DFT results

Calculations on substitutional Cl on the O site next to substitutional Y on the Zr site in monoclinic ZrO<sub>2</sub> (P2<sub>1</sub>/c) (charge -1, spin 1/2, on the O site with 3 Zr at a mean 2.09 Å, about C1 symmetry, nucleus: Zr with 7 O at 2.06 to 2.29 Å, 5.56 Å from the atom with the most spin) with r²SCAN on HSE06 geometries (remark: hardly checked against measurements for such a metal; much of the isotropic part may be the PAW potential's error; the isotropic part is numerically unsure by about 3 MHz; the orbital term is left out, and may be large; the isotropic part lacks core polarization; in a test radical the isotropic part was over 25% off the all-electron value) yield an isotropic ⁹¹Zr hyperfine coupling a of -4.64 MHz.